Computed values

Q: What does ωB97M-V/SMD//B3LYP-D4 give for the second intermediate in the aqueous cleavage of the Si-B bond of SiF3-BH3⁻ (a cluster model of boron-doped silicon) by water (3 further explicit waters, in pure water, associative path; at this point: adduct)?
A: The Wiberg index of the scissile Si–B bond to the leaving group is 0.33, the IAO atomic charge at the Si centre is 1.95 e, the charge of the departing B atom in the intrinsic atomic orbital basis is -0.35 e and the Wiberg bond order of the new Si–O bond is 0.70.